{"compound": "tetragonal Ag2ZnSnS4", "space_group": "I-42m", "method": "perturbation theory (r2SCAN)", "AMSET input high-frequency relative permittivity": 6.9}
{"compound": "HgZn2Se3", "space_group": "Imm2", "system": "temperature: 600, bands: hse06, carriers: electrons, doping: 19", "method": "perturbation theory (r2SCAN)", "AMSET input high-frequency relative permittivity": 7.8}